| Crystal | Space group | Method | Result |
|---|---|---|---|
| Mg4In3Bi4 | Immm | r²SCAN+rVV10 | ⟨q_Bader⟩(Mg) 1.49 e; ⟨q_Bader⟩(In) -0.03 e; ⟨q_Bader⟩(Bi) -1.47 e |
| Sr3Mo2O7 | Immm | r²SCAN+U | ⟨q_Bader⟩(Sr) 1.61 e; ⟨q_Bader⟩(Mo) 2.30 e; ⟨q_Bader⟩(O) -1.35 e |
| ZrPdAgZn | F-43m | DFT (r2SCAN) | ⟨q_Bader⟩(Zr) 1.68 e; ⟨q_Bader⟩(Pd) -1.09 e; ⟨q_Bader⟩(Ag) -0.69 e; ⟨q_Bader⟩(Zn) 0.11 e |
| La2MgAl3 | P63/mmc | DFT (r2SCAN) | ⟨q_Bader⟩(La) 1.03 e; ⟨q_Bader⟩(Mg) 1.35 e; ⟨q_Bader⟩(Al) -1.14 e |
| Cd2AuPuO6 | C2/m | r²SCAN+U | ⟨q_Bader⟩(Cd) 1.33 e; ⟨q_Bader⟩(Au) 1.17 e; ⟨q_Bader⟩(Pu) 2.56 e; ⟨q_Bader⟩(O) -1.07 e |
| Ag7Nb(SO4)6 | R-3 | DFT (r2SCAN) | ⟨q_Bader⟩(Ag) 0.79 e; ⟨q_Bader⟩(Nb) 2.96 e; ⟨q_Bader⟩(S) 4.05 e; ⟨q_Bader⟩(O) -1.37 e |
| CoRh3Ir4 | C2/m | DFT (r2SCAN) | ⟨q_Bader⟩(Co) 0.54 e; ⟨q_Bader⟩(Rh) 0.04 e; ⟨q_Bader⟩(Ir) -0.17 e |
| Y2Ni6B | R-3m | DFT (r2SCAN) | ⟨q_Bader⟩(Y) 1.60 e; ⟨q_Bader⟩(Ni) -0.46 e; ⟨q_Bader⟩(B) -0.46 e |
| CrFe14Al | P4/mmm | DFT (r2SCAN) | ⟨q_Bader⟩(Cr) 0.50 e; ⟨q_Bader⟩(Fe) -0.13 e; ⟨q_Bader⟩(Al) 1.33 e |
| monoclinic FeAsO4 | - | r²SCAN+U | ⟨q_Bader⟩(Fe) 1.99 e; ⟨q_Bader⟩(As) 2.90 e; ⟨q_Bader⟩(O) -1.22 e |
| TaSBr | F-43m | DFT (r2SCAN) | ⟨q_Bader⟩(Ta) 1.59 e; ⟨q_Bader⟩(S) -0.97 e; ⟨q_Bader⟩(Br) -0.62 e |
| ZrB12 | Fm-3m | DFT (r2SCAN) | ⟨q_Bader⟩(Zr) 2.00 e; ⟨q_Bader⟩(B) -0.17 e |
| Ta4BTe5 | C2/m | DFT (r2SCAN) | ⟨q_Bader⟩(Ta) 1.33 e; ⟨q_Bader⟩(B) -1.86 e; ⟨q_Bader⟩(Te) -0.69 e |
| ScSi | Cmcm | DFT (r2SCAN) | ⟨q_Bader⟩(Sc) 1.45 e; ⟨q_Bader⟩(Si) -1.45 e |
| Zr4TaAl3 | I4/mcm | DFT (r2SCAN) | ⟨q_Bader⟩(Zr) 0.96 e; ⟨q_Bader⟩(Ta) -0.40 e; ⟨q_Bader⟩(Al) -1.15 e |
| Y3Cu2Zn9 | Immm | DFT (r2SCAN) | ⟨q_Bader⟩(Y) 1.64 e; ⟨q_Bader⟩(Cu) -0.41 e; ⟨q_Bader⟩(Zn) -0.46 e |
| Tl2SeBr2Cl4 | I4/m | r²SCAN+rVV10 | ⟨q_Bader⟩(Tl) 0.78 e; ⟨q_Bader⟩(Se) 1.14 e; ⟨q_Bader⟩(Br) -0.37 e; ⟨q_Bader⟩(Cl) -0.49 e |
| C4H10Sb | P-1 | r²SCAN+rVV10 | ⟨q_Bader⟩(C) -0.18 e; ⟨q_Bader⟩(Sb) 0.65 e; ⟨q_Bader⟩(H) 0.01 e |
| CuFeF6 | R-3 | r²SCAN+U | ⟨q_Bader⟩(Cu) 1.80 e; ⟨q_Bader⟩(Fe) 2.19 e; ⟨q_Bader⟩(F) -0.67 e |
| BaP2 | P21/c | r²SCAN+rVV10 | ⟨q_Bader⟩(Ba) 1.37 e; ⟨q_Bader⟩(P) -0.69 e |
| Sr2PbUS6 | R3 | r²SCAN+rVV10 | ⟨q_Bader⟩(Sr) 1.57 e; ⟨q_Bader⟩(Pb) 1.12 e; ⟨q_Bader⟩(U) 2.19 e; ⟨q_Bader⟩(S) -1.08 e |
| EuNiH3 | Pm-3m | DFT (r2SCAN) | ⟨q_Bader⟩(Eu) 1.40 e; ⟨q_Bader⟩(Ni) 0.02 e; ⟨q_Bader⟩(H) -0.47 e |
| Mg4Ag | I4/m | DFT (r2SCAN) | ⟨q_Bader⟩(Mg) 0.73 e; ⟨q_Bader⟩(Ag) -2.92 e |
| MgPtCu2 | I-4m2 | DFT (r2SCAN) | ⟨q_Bader⟩(Mg) 1.61 e; ⟨q_Bader⟩(Pt) -1.38 e; ⟨q_Bader⟩(Cu) -0.12 e |